Computed values

diamond cubic Si, Se-vacancy complex, charge +1, spin 1/2, about Cs symmetry, nucleus: Si with 4 Si at 2.35 to 2.36 Å, 5.89 Å from the atom with the most spin by HSE06 => N↑ − N↓ in the atom's Voronoi cell 0.015 electrons, s-projected spin magnetization within the atom's PAW sphere 0.001 electrons, site-projected net spin of p character (PAW sphere) 0.005 electrons